At the B3LYP-D4/C-PCM level, the second transition state in the aqueous cleavage of the Si-O bond of Si(OSiH3)(OH)F-OSiH3 (a cluster model of SiO2) by F⁻ with NH4⁺ (3 further explicit waters, etchant at 1 mol/L, its parts already together, associative path; at this point: 2 H transfers) shows a distance between the central Si and the leaving O of 1.874 Å and an imag. freq. (abs. value) of 626 cm⁻¹. According to B3LYP-D4/C-PCM, the reaction intermediate for aqueous wet-etch cleavage of the Si-O bond in Si(OSiH3)(OH)2-OH, a cluster representing SiO2, by acid hydrolysis with H3O⁺ (3 further explicit waters, etchant at 1 mol/L, associative path; at this point: adduct) has a distance between the central Si and the leaving O of 1.811 Å. According to B3LYP-D4/C-PCM, the SiO2 model cluster Si(OH)F2-OSiH3 at the first transition state of its silicon–oxygen bond cleavage by HF in aqueous medium (1 further explicit water, etchant at 1 mol/L, associative path; at this point: Si-F forms and H transfer) has a distance between the central Si and the leaving O of 1.622 Å, an imag. freq. (abs. value) of 214 cm⁻¹, a d(Si–F) of the forming bond of 2.081 Å and an angle between the forming bond and the leaving-group bond of 85 degrees. At the B3LYP-D4/C-PCM level, the first transition state in the aqueous cleavage of the Si-O bond of Si(OH)3-OC(O)CH3 (a cluster model of deposited SiO2) by H3PO4 (3 further explicit waters, etchant at 1 mol/L, associative path; at this point: Si-O forms) shows a distance between the central Si and the leaving O of 1.741 Å, an imag. freq. (abs. value) of 119 cm⁻¹, a d(Si–O) of the forming bond of 2.223 Å and an angle between the forming bond and the leaving-group bond of 176 degrees.